Simulation summary

Formula & Space group & Case & Functional & Remark & Result \\
\hline
BaMnSe3 & No. 194 & - & r2SCAN+rVV10 & - & Bader volume averaged over Ba sites 27.1 Å3; Bader volume averaged over Mn sites 10.0 Å3; Bader volume averaged over Se sites 29.3 Å3 \\
YScCTe & No. 186 & - & DFT (r2SCAN) & - & plasma frequency ωp 2.03 eV; root-mean-square Fermi velocity 4.73 ×10⁵ m/s; λ × ρ0 60.4 ×10⁻¹⁶ Ω m²; lowest free-carrier plasma energy 1.37 eV; maximum Drude plasma frequency 2.29 eV; best-axis ρλ 48.9 ×10⁻¹⁶ Ω m² \\
Na2SmTbSe4 & P2/m & - & hybrid DFT (HSE06) & 4f levels left out & theoretical smallest direct band-gap energy Eg,dir 2.55 eV \\
Rb2MnFeH6 & No. 164 & - & DFT (r2SCAN) & - & shortest Fe–H bond length 1.64 Å; shortest Mn–H bond length 1.95 Å; shortest Rb–H bond length 2.95 Å \\
FeRhAu & Cmcm & - & DFT (r2SCAN) & - & E_f -0.05 eV per atom \\
Sc3Al5O12 & No. 230 & - & r2SCAN+SOC & - & valence-band spin splitting 0.00 meV; α (VB spin splitting) 0.00 eV Å; conduction band spin-splitting energy 0.00 meV; SOC-induced spin-splitting parameter α (conduction band) 0.00 eV Å \\
K2Li2HfS4 & No. 12 & - & DFT (r2SCAN) & - & absolute value of the nuclear quadrupole coupling constant of lithium 0.034 MHz; highest nuclear quadrupole resonance frequency of lithium 0.019 MHz; electric field gradient Vzz at Hf -11.5 ×10²¹ V/m²; η of the EFG at Hf 0.61; absolute value of the nuclear quadrupole coupling constant of hafnium 937 MHz; highest nuclear quadrupole resonance frequency of hafnium 193 MHz \\
Sr2AgAu3As4 & No. 115 & - & DFT (r2SCAN) & - & plasma frequency ωp 3.76 eV; root-mean-square Fermi velocity 5.80 ×10⁵ m/s; λ × ρ0 21.9 ×10⁻¹⁶ Ω m²; lowest free-carrier plasma energy 2.39 eV; maximum Drude plasma frequency 4.29 eV; best-axis ρλ 17.5 ×10⁻¹⁶ Ω m² \\
La4MnSe7 & No. 8 & - & r2SCAN+rVV10 & - & C11 86.6 GPa; C12 41.9 GPa; C13 47.4 GPa; C22 115 GPa; C23 37.5 GPa; C33 70.6 GPa \\
YHf2Zr3N6 & No. 12 & - & DFT (r2SCAN) & - & plasma frequency ωp 6.34 eV; root-mean-square Fermi velocity 8.10 ×10⁵ m/s; λ × ρ0 10.7 ×10⁻¹⁶ Ω m²; lowest free-carrier plasma energy 5.46 eV; maximum Drude plasma frequency 6.89 eV; best-axis ρλ 9.50 ×10⁻¹⁶ Ω m² \\
Mg2CdCl6 & No. 12 & - & r2SCAN+rVV10 shifted to the HSE06 gap & - & static refractive index n(0) 1.75; optical permittivity ε_opt 3.07; RI at 589 nm 1.77; long-wavelength Δn 0.037; birefringence (λ = 589 nm) 0.039; constringence 46 \\
CrPd6Al & No. 65 & - & DFT (r2SCAN) & metallic, and in good metals electrons carry most of the heat & B/G 3.06; longitudinal sound velocity 4.92 km/s; shear-wave speed cs 2.35 km/s; Debye sound velocity vD 2.64 km/s; TD 321 K; theoretical minimum κL 0.89 W/m-K \\
CsNaSnF6 & Pbcn & 119Sn Mössbauer spectrum & DFT (r2SCAN) & - & δIS (Sn, rel. to CaSnO3 or SnO2) -0.28 mm/s; ΔEQ(Sn) -0.21 mm/s; electric field gradient Vzz at Sn 2.47 ×10²¹ V/m²; η of the EFG at Sn 0.57 \\
RhGa5 & No. 140 & - & DFT (r2SCAN) & - & ρ × λ (worst axis) 20.0 ×10⁻¹⁶ Ω m² \\
TbPdSb2 & No. 129 & - & DFT (r2SCAN) & - & unscreened free-electron (Drude) plasma energy 4.61 eV; smallest eigenvalue of the unscreened plasma frequency tensor 2.94 eV; localized surface plasmon resonance quality factor −ε1/ε2 at 633 nm 0.60; solar absorptance of an opaque sample 37 %; T_vis of a 10 nm film 42 %; average interband dielectric loss factor ε″ over the 800–2500 nm band 39 \\
barium hafnium sulfide & No. 167 & - & hybrid DFT (HSE06) & - & theoretical band gap Eg 1.99 eV \\
NbCoNiGa & No. 216 & - & DFT (r2SCAN) & - & magnetic moment 0.00 Bohr magnetons per atom \\
Sc6Sb5Te & No. 12 & - & r2SCAN+rVV10 & - & electric field gradient Vzz at Te -0.38 ×10²¹ V/m²; η of the EFG at Te 0.39 \\
CsInVCl6 & No. 149 & - & r2SCAN+U+rVV10 & - & conduction-band density-of-states effective mass 1.0 m0; effective density of states in the conduction band at 300 K 2.6e+19 cm⁻³; energy distance to the next-lowest conduction band with the same spin orientation 0.20 eV; hole density-of-states effective mass 19 m0; valence-band effective DOS at 300 K 2.1e+21 cm⁻³; E(VB) − E(VB−1) in the spin channel of the valence-band maximum 0.03 eV \\
RuBr4 & Cmmm & - & r2SCAN+rVV10 & - & E_f -0.36 eV per atom \\
AgZnAl & No. 156 & - & DFT (r2SCAN) & - & λ at the reflectance dip 470 nm; reflectivity at the dip wavelength 75 % \\
MgPt4Cu3 & Pmma & - & DFT (r2SCAN) & - & average Bader charge of Mg 1.63 e; average Bader charge of Pt -0.67 e; average Bader charge of Cu 0.34 e \\
C8H9N3O2 & No. 2 & - & r2SCAN+rVV10 & - & shortest C–H bond length 1.08 Å; shortest C–N bond length 1.29 Å; shortest C–O bond length 1.33 Å \\
CaAs & No. 194 & - & r2SCAN+rVV10 & - & electric field gradient Vzz at Ca -0.43 ×10²¹ V/m²; η of the EFG at Ca 0.00; absolute value of the nuclear quadrupole coupling constant of calcium 0.428 MHz; highest nuclear quadrupole resonance frequency of calcium 0.092 MHz \\